Computed values

DD-PBE0 on HSE06 geometries run on wurtzite AlN (P63mc), Sc on Al's site next to a vacancy of N, charge +2, spin 1/2, about Cs symmetry, nucleus: Al with 4 N at 1.88 to 1.93 Å, 5.36 Å from the atom with the most spin, mean of 2 alike (remark: rough, as it's sensitive to the k-mesh; the isotropic part lacks core polarization) finished: ²⁷Al isotropic hyperfine coupling constant = 12.3 MHz, ²⁷Al dipolar hyperfine coupling b (A_∥ = a_iso + 2b) = 0.70 MHz